Calculated properties

PtCaGeSi₂ (I4mm, tetragonal) / HSE06 (remark: without LO-TO splitting) / top optical phonon: 349 cm⁻¹
CuIr₂Mg₆ (P3̄m1, trigonal) / HSE06 (remark: without LO-TO splitting) / top optical phonon: 342 cm⁻¹
RbC₂N₂Br (C2/m, monoclinic), biaxial ε_∥ = -0.75%, (001) plane / DSH / calculated smallest direct gap: 9.494 eV
SbNO (Cc, monoclinic), biaxial ε_∥ = -0.5%, (001) plane / HSE06 / calculated band gap: 2.75 eV
SnGeSi (C2/m) / PET-OMAD-S (machine-learned potential) / volume: 25.2 Å³ per atom
Bi2S2Se (R-3m) / LDA / mean electron mass: 0.17 electron masses
PtNi2Pb (I-4m2), on the lattice of PtNi2Ga / r2SCAN / net moment: 0.00 μB per atom
CuGdO₂ (P6₃/mmc, hexagonal) / MACE-MPA-0 (machine-learned potential) / elastic constant C44: 17.55 GPa / Poisson's ratio (Hill average): 0.365